Crystal & Symmetry & Functional & Result \\
\hline
PbBiO2I & Cmcm & r²SCAN & conduction-band effective mass along c 0.23 m_e; electron effective mass me* along the a direction 0.31 m_e; electron effective mass along b 0.76 m_e \\
NaPuSnCl6 & P-31c & r²SCAN+rVV10 & ab-plane effective electron mass 24 m_e; conduction-band effective mass along c 35 m_e \\
CePaV2O8 & C2 & r²SCAN+U & electron effective mass in a direction tilted 4 degrees from the a axis 8.7 m_e; electron effective mass along b 31 m_e; electron effective mass in a direction tilted 4 degrees from the perpendicular to the ab plane 48 m_e \\
CoFeO(PO4) & Pnma & r²SCAN+U & electron effective mass along b 11 m_e \\
K3Ho3US8 & R-3m & r²SCAN+rVV10 & ab-plane effective electron mass 7.1 m_e \\
CsKCa2Sb2 & P4mm & r²SCAN+rVV10 & ab-plane effective electron mass 0.86 m_e; conduction-band effective mass along c 0.51 m_e \\
BaLaAuS3 & Cmcm & r²SCAN+rVV10 & electron effective mass me* along the a direction 0.68 m_e; conduction-band effective mass along c 1.4 m_e; electron effective mass along b 1.6 m_e \\
NaZn4AsP2 & R-3m & r²SCAN & ab-plane effective electron mass 0.25 m_e; conduction-band effective mass along c 0.33 m_e \\
K2MnS2 & Ibam & r²SCAN+rVV10 & electron effective mass me* along the a direction 0.52 m_e; conduction-band effective mass along c 0.57 m_e; electron effective mass along b 0.65 m_e \\
KLaTi2O6 & C2/c & r²SCAN & electron effective mass at 3° from the c axis 2.9 m_e; electron effective mass along b 10 m_e; me* (3° from a*) 14 m_e \\
NaTlTiCl6 & P312 & r²SCAN+rVV10 & ab-plane effective electron mass 5.6 m_e; conduction-band effective mass along c 2.6 m_e \\
Cs3NaNp2S6 & C2/m & r²SCAN+rVV10 & electron effective mass me* along the a direction 4.9 m_e \\
Na2Zn3(SeO3)4 & C2/c & r²SCAN & conduction-band effective mass along the [101] axis 1.5 m_e; conduction-band effective mass at 11° from [10−1] 3.8 m_e; electron effective mass along b 12 m_e \\
CsCuCl3 & C2/m & r²SCAN+rVV10 & electron effective mass perpendicular to the bc plane 2.1 m_e; electron effective mass along b 4.9 m_e; conduction-band effective mass along c 31 m_e \\
Tb2O2Se & P-3m1 & r²SCAN & ab-plane effective electron mass 0.57 m_e; conduction-band effective mass along c 0.79 m_e \\
AcMoO3 & Imma & r²SCAN+U & electron effective mass along b 0.40 m_e; electron effective mass me* along the a direction 0.90 m_e; conduction-band effective mass along c 0.99 m_e \\
Sb2TeS2 & C2/m & r²SCAN+rVV10 & electron effective mass along b 0.41 m_e; me* (22° from a*) 0.59 m_e; conduction-band effective mass at 20° from [10−1] 1.3 m_e \\
FrRb3Au4 & R-3m & r²SCAN & ab-plane effective electron mass 0.26 m_e; conduction-band effective mass along c 0.25 m_e \\
Gd3Y5O12 & P1 & r²SCAN & conduction-band effective mass at 6° from [101] 0.67 m_e; me* perpendicular to that axis 0.65 m_e \\
RbK2SbF6 & R3 & r²SCAN & ab-plane effective electron mass 1.8 m_e; conduction-band effective mass along c 1.4 m_e \\
LiBa3OsO6 & R-3c & r²SCAN & ab-plane effective electron mass 6.2 m_e; conduction-band effective mass along c 6.4 m_e \\
Cs2Au2SnS4 & Fddd & r²SCAN+rVV10 & conduction-band effective mass along c 0.36 m_e; electron effective mass along b 0.46 m_e; electron effective mass me* along the a direction 0.54 m_e \\
K2S2O8 & P-1 & r²SCAN & electron effective mass at 15° from the c axis 16 m_e; electron effective mass at 12° from the normal to the ac plane 34 m_e \\
Sr2Zn2AsP2 & C2/m & r²SCAN & electron effective mass along b 0.24 m_e; electron effective mass in a direction tilted 18 degrees from the perpendicular to the ab plane 0.47 m_e; electron effective mass in a direction tilted 18 degrees from the a axis 2.2 m_e \\